Computed values

crystal; theory; remark; 298 K reaction enthalpy [eV]
reaction RuCp2(g) + 6 O3(g) → Ru(s) + 8 CO2(g) + 2 CO(g) + 5 H2(g); ωB97M(2) with measured sublimation enthalpies; the same calculation in ωB97M-V missed its lab check; -47.32
the reaction MoHCp(CO)3(g) + 5/2 N2H4(g) → Mo(s) + 5 HCN(g) + 3 CO(g) + 11/2 H2(g); ωB97M-V with measured sublimation enthalpies; this method missed its lab check; 4.69